Formula  System  Functional  Average nearest-neighbor distance ⟨dNN⟩ [Å]  Vertical distance between the top and bottom atoms [Å]  ⟨d⟩ from the Sc site to its 8 NNs [Å]
ScNbSe6  two-dimensional structure, using the LuNbSe6 cell parameters  PBEsol  2.555  6.428  2.757